Simulation summary

## amorphous In-Ga-Zn-O (In:Ga:Zn = 1:1:2), O atom (of those within 4 Å) whose 1s level changes most at an O vacancy holding one H (charge +1)
HSE06 on r²SCAN geometries results
remark: such values missed their lab check; a learned potential made the glass; some sites include a lasting rearrangement of the glass
site-averaged magnitude of C_Q for ¹⁷O (24 sites): 3.75 MHz
smallest absolute ¹⁷O quadrupole coupling constant C_Q among 24 sites: 1.79 MHz
largest absolute ¹⁷O quadrupole coupling constant C_Q among 24 sites: 6.17 MHz
¹⁷O NQCC (C_Q) magnitude scatter (1σ, N = 24 sites): 1.39 MHz
mean absolute nuclear quadrupole coupling constant C_Q of oxygen-17 across the 3 sites bonded to 1 gallium and 2 zinc neighbours: 4.70 MHz
mean absolute nuclear quadrupole coupling constant C_Q of oxygen-17 across the 3 sites bonded to 1 gallium and 3 zinc neighbours: 3.16 MHz

## amorphous Ga-Zn mixed oxide with a molar Ga-to-Zn ratio of 5:1, O atom (bonded to 1 Ga and 2 Zn; 3.96 Å from the defect) at interstitial H (charge -1; as H on metal; nearest metals Ga at 1.5 Å, Ga at 2.4 Å, Ga at 2.6 Å, Ga at 3.0 Å and Ga at 3.1 Å)
r2SCAN meta-GGA results
remark: not checked against measurements; a learned potential made the glass; usually not the lowest form at this charge; without the cell's charged background, about 0.2 eV higher per unit of positive charge; with the core hole its sign may differ
ΔE$_B$(O 1s, initial state) with respect to the pristine-film O average: -0.38 eV
initial-state ΔBE(O 1s) vs. the same atom without the defect: 0.04 eV

## GaAs in F$\bar{4}$3m, no. 216, Ge on Ga's site at the As core of the perfect 60° dislocation, Burgers vector 1/2⟨110⟩, line along ⟨110⟩, glide plane (111), core structure: glide set, with a 5/7 ring and a single period, one defect per 16.0 Å of line
HSE06 on r²SCAN geometries results
remark: the same calculation in r2SCAN missed its lab check in Si; includes the potential of a charged line, which depends on the cell
defect–dislocation interaction energy, attraction counted as positive, Fermi energy 0.17 eV above the valence band edge: 0.46 eV
defect–dislocation interaction energy, attraction counted as positive, Fermi energy 1.08 eV above the valence band edge: 0.46 eV

## gaseous TaF5(thf), name: pentafluoro(tetrahydrofuran)tantalum
G0W0@ωB97X-D3(BJ)//ωB97X-D3(BJ) results
remark: not checked against measurements
binding energy of occupied level 1 counted down from the HOMO, degenerate levels counted once: 11.8 eV
binding energy of occupied level 2 counted down from the HOMO, degenerate levels counted once: 13.3 eV
binding energy of occupied level 3 counted down from the HOMO, degenerate levels counted once: 13.5 eV
binding energy of occupied level 4 counted down from the HOMO, degenerate levels counted once: 13.7 eV
binding energy of occupied level 5 counted down from the HOMO, degenerate levels counted once: 13.8 eV
binding energy of occupied level 6 counted down from the HOMO, degenerate levels counted once: 14.1 eV

## Si$_{0.5}$Ge$_{0.5}$(100)-(2×1):H (one H per dimer atom), etch step (*Ge)(*Si)GeF2 + HF(g) → (*Ge)GeF3 + *SiH (HF breaking the Ge-Si back bond; once the site has reacted with 1 HF), at the Ge whose 2.39 Å bond ruptures, initially bound to F at 1.75 and 1.77 Å, Si at 2.39 Å and Ge at 2.43 Å, lateral cell area 1.22 nm²
r²SCAN+rVV10 results
remark: one random arrangement of the alloy
zero-point vibrational energy (ZPVE) correction to the barrier height from the adsorbed state: -0.15 eV
zero-point vibrational energy (ZPVE) contribution to the transition state energy relative to isolated reactants: -0.08 eV
ZPE correction to the reactant adsorption energy: 0.07 eV
zero-point energy correction to the reaction energy relative to the separated reactants: 0.02 eV

## α-Al2O3 in R-3c, Mg on Al's site next to Zr on Al's site, charge -1, spin 1/2, about C1 symmetry, nucleus: Al with 6 O at 1.78 to 2.00 Å, 3.62 Å from the atom with the most spin
r²SCAN on HSE06 geometries results
²⁷Al quadrupolar coupling constant: -6.37 MHz
Voronoi atomic spin population ρ: 0.005 electrons

## a shorted capacitor of polar (Pca21) Hf0.5Zr0.5O2 (001) between N-ended TiN(111) electrodes, 4 cation planes thick, ordered alloy, rock-salt TiN strained to fit the film, abrupt single-domain model, polarization counted from cubic fluorite, polarity named as it started, at the interface that the polarization points toward
r²SCAN+rVV10 results
remark: not checked against measurements; the film didn't stay uniform, so its phase and any polarization are only the starting ones; an electrode reconstructed; the film reconstructed here
areal number density of film Zr to electrode N contacts: 7.6 per nm²
length of the shortest contact between zirconium in the film and nitrogen in the electrode: 2.27 Å
avg. contact length, film Zr to electrode N: 2.49 Å
areal number density of film Zr to electrode Ti contacts: 11.4 per nm²
length of the shortest contact between zirconium in the film and titanium in the electrode: 3.13 Å
avg. contact length, film Zr to electrode Ti: 3.45 Å

## InGaZnO$_4$ (R3m) with [H_O] = 4.9×10²⁰ cm⁻³ (1% of all O sites), Ga, Zn in separate layers, ordered array of neutral dopants, site adjacent to 1 Ga and 3 Zn atoms, undoped-host r2SCAN cell, SOC off
LAK on r²SCAN geometries results
remark: not checked against measurements
penetration of the Fermi level into the conduction band of the impurity-free host with as many electrons in a uniform positive background: 0.763 eV

## SiC in P6$_3$mc, no. 186, substitutional Ta on the Si site at the C core of the basal 90° Shockley partial dislocation, 4H polytype, Burgers vector 1/3⟨1-100⟩, line along ⟨11-20⟩, glide plane (0001), core structure: glide set, with the double-period reconstruction, one defect per 12.3 Å of line
r2SCAN meta-GGA results
remark: this method missed its lab check in Si; an electronic state is unsure
dislocation binding energy with the Fermi level at the middle of the band gap, positive if attractive, defect charge +1 in the bulk and -1 at the dislocation core: 1.28 eV
segregation energy to the dislocation for charge state +1, sign chosen so that positive means attraction: 0.86 eV
segregation energy to the dislocation for charge state 0, sign chosen so that positive means attraction: 1.52 eV

## Si(111) with adsorbed H covering the rest of the surface, band of the Si-Si stretch of SiH2 bonded to two Si (mixed with the Si-Si stretch of SiH3 bonded to Si; one mode per cell) at the reacting site after the step Si2H6(g) → Si2H5* + H* (at two neighbouring top atoms (bare Si and bare Si)), 1.2 nm² surface cell
rev-vdW-DF2 results
remark: the product may have lower forms
harmonic normal-mode frequency: 459 cm^-1

## splitting of surface-bound N$_2$H$_4$ into 2 surface-bound NH$_2$ fragments on iridium(111) with a pre-existing fluorine coverage of 7.8 atoms per nm², supercell area of 1.03 nm²
optB88-vdW//rev-vdW-DF2 results
remark: the same calculation in rev-vdW-DF2 missed its lab check on clean surfaces' barriers; any barrier to entering the layer is left out
apparent activation energy relative to the gas-phase reactant: -3.14 eV

## Sb-site-doped InSb (F-43m) with 4.5×10²⁰ S atoms per cm³ (3.12% of that sublattice), neutral dopant superlattice, r2SCAN+rVV10 cell parameters of the undoped host
r2SCAN meta-GGA results
remark: not checked against measurements; rough, as the carriers share unlike valleys
average relative change in lattice parameter for an unconstrained cell: -0.119 %
(Δa/a)/N$_{dopant}$: -2.64 Å^3
calculated strain-only band gap change ΔE$_g$ on doping: 0.022 eV

## Si$_{52}$N$_{56}$H$_{16}$ model of Si-rich a-SiN:H with 13% hydrogen content, one N2 molecule
PBE0-D3(BJ) on r²SCAN+rVV10 geometries results
remark: not checked against measurements; the glass is a bond-switching model; for the intact gas, which may also react with the glass
median over 5 cells of the minimum solution energy (relative to the free gas, negative if bound): -0.04 eV

## Si$_3$H$_8$* dissociation into SiH$_3$SiHSiH$_3$* and H* on the Si-terminated (112) surface of tetragonal WSi$_2$ with 12.9 preadsorbed O atoms per nm², supercell area of 1.24 nm²
rev-vdW-DF2 results
remark: not checked against measurements; the surface itself rearranges; it may split as it lands; may include a further rebuilding of the surface
reaction energy E$_{rxn}$, non-interacting separate adsorbates: -0.25 eV

## amorphous InGaZnO4 (cooled at 3 K/ps), Zn atom (bonded to 4 O; 3.90 Å from the defect) at an O vacancy (charge 0; the missing O was bonded to 2 In and 2 Zn; nearest metals In at 1.9 Å, In at 1.9 Å, Zn at 2.2 Å, Zn at 2.3 Å and Ga at 3.4 Å)
HSE06 on r²SCAN geometries results
remark: such values missed their lab check; a learned potential made the glass; the sign means little, as η is near 1
C_Q (e²qQ/h) of ⁶⁷Zn: 15.3 MHz

## the gas-phase dissociative electron attachment e⁻ + TiCl3(hmds) → TiCl3⁻ + hmds, hmds: bis(trimethylsilyl)amido
ωB97M-V//ωB97X-D3(BJ) results
remark: not checked against measurements
thermochemical threshold E$_{th}$(0 K): 1.39 eV

## HfO$_2$ (amorphous, surface OH: 6.7 nm⁻²), band of the bend of OH bonded to two Hf (the highest in wavenumber of 4 such; one mode per cell) at the reacting site after the step O-H* + HfCl4 → O-HfCl3* + HCl, 1.2 nm² surface cell
r²SCAN+rVV10 results
remark: such values missed their lab check in r2SCAN+rVV10; one small patch, and a learned potential made the glass; the product may have lower forms
harmonic normal-mode frequency: 884 cm^-1
harmonic frequency with H replaced by D: 676 cm^-1

## clean TiN(100) slab, surface Ti atom (bonded to H and 5 N; level with the adsorbate-free surface's top heavy atom) beside reacted BuPO3H2 (split into C4H10O3P (on Ti) and H (on Ti)), surface concentration Γ = 0.56 nm⁻²
r²SCAN ΔSCF on r²SCAN+rVV10 geometries results
remark: its lab check passed, but had no case like this; its calibration, in a metal, may not carry over; other products may be lower
E$_B$(Ti 2p3/2) (E$_F$ = 0, calibrated to one experimental line): 454.96 eV

## wurtzite ZnO in P63mc, Al on Zn's site, charge +1, C3v symmetry
r2SCAN meta-GGA results
average distance between the defect Al atom and 4 neighboring O atoms: 1.791 Å
total spin magnetic moment: 0 μB

## Si:Pb (Fd-3m, [Pb] = 3.9×10²⁰ cm⁻³, 0.781% of Si sites), periodic dopants in charge state q = 0, undoped lattice parameters from r2SCAN, w/o SOC
LAK on r²SCAN geometries results
remark: not checked against measurements
number of itinerant carriers in the host bands per dopant: 0.00

## cerium-doped Hf$_{0.5}$Zr$_{0.5}$O$_2$, monoclinic P21/c polymorph, 6.25% cation-site doping, in-plane cell vectors of the polar phase's (001) plane scaled by +3% biaxial strain, own orientation of lowest energy, one special quasi-random Hf$_{15}$Zr$_{15}$Ce$_2$O$_{64}$ cell
HSE06 on r²SCAN+rVV10 geometries results
remark: not checked against measurements
top of the occupied states relative to that of the polar orthorhombic Pca2_1 film, anion-aligned: 0.02 eV
lowest unoccupied level relative to that of the polar Pca21 film, aligned at the anions: 0.27 eV

## CH$_3$ on C$_2$H$_5$-precovered Ru(0001) (5.9 C$_2$H$_5$/nm²), supercell area of 1.02 nm²
r²SCAN+rVV10//rev-vdW-DF2 results
remark: the same calculation in rev-vdW-DF2 missed its lab check on clean surfaces
adsorption energy E$_{ads}$ (negative = bound): -1.56 eV
adsorption energy penalty vs. the clean surface (positive = weaker binding): 0.90 eV

## OH-terminated monoclinic ZrO$_2$(001) (7.5 bridging OH nm⁻²), band of the O-H stretch of weakly hydrogen-bonded OH bonded to two Zr (one mode per cell) at the reacting site after the step O-H* + MoO2Cl2 → O-MoO2Cl* + HCl, 1.1 nm² surface cell
r²SCAN+rVV10 results
remark: such values missed their lab check in r2SCAN+rVV10; the product may have lower forms; rough for a hydrogen-bonded group
anharmonicity-corrected wavenumber (Morse model): 3508 cm^-1

## I-precovered Mo(110) (5.3 I per nm²) with adsorbed HI, supercell area of 1.12 nm²
rev-vdW-DF2 results
remark: this method missed its lab check on clean surfaces; an adsorbed state may be short-lived
adsorption energy penalty vs. the clean surface (positive = weaker binding): 0.36 eV